Computed values

LiNaOS [P3m1] / LAK / calculated lowest direct band-gap energy E_dir 0.498 eV
Be3Bi2InP [P-6m2] / PBE / heat of formation 0.2 eV per atom